DFT results

With HSE06 on r2SCAN geometries, we obtain for an In atom (with a share of the trapped electrons; neighbours O at 2.08, 2.14, 2.26, 2.31 and 2.51 Å; nearest metal Zn at 2.89 Å; 1.88 Å from the defect) at an O vacancy (charge 0; the missing O was bonded to 2 In and 2 Zn; nearest metals Zn at 1.5 Å, Zn at 1.9 Å, In at 1.9 Å, In at 2.4 Å and Ga at 3.5 Å) in amorphous InGaZnO4 (cooled at 270 K/ps) (remark: such values missed their lab check, which had only other elements; a learned potential made the glass) a quadrupole coupling C_Q of ¹¹⁵In of 329 MHz and a field-gradient asymmetry η of 0.68.